Simulation summary

crystal	space group	system	functional	remark	electron effective mass [electron masses]
CsHg$_2$AlTe$_4$	I222	-	r²SCAN	-	0.26
CsRbPdGe$_2$	P-6m2	-	r²SCAN	-	0.33
Li$_3$NbS$_2$Se$_2$	Cmm2	(100) in-plane biaxial strain of +1.6%, no out-of-plane cell relaxation	r²SCAN	-	1.83
Ag3Zn2F7	I4/mmm	at 4 GPa	r²SCAN	-	0.43
copper(I) dicyanamide (CuC$_2$N$_3$)	Cmcm	applied [001]–[100] shear of +3.6%	PBEsol+D3	-	0.33
CoAg$_3$C$_6$N$_6$	P-31m	-	r²SCAN	-	1.36
molybdenum trisulfide (MoS$_3$)	Pnma	(001)-plane biaxial strain: -1.2%	non-SCC DFTB+LJ (tight binding)	doubtful	1.93
C$_4$H$_5$N$_3$Se	P-1	in the C$_4$H$_5$N$_3$S lattice	SOGGA11	-	2.74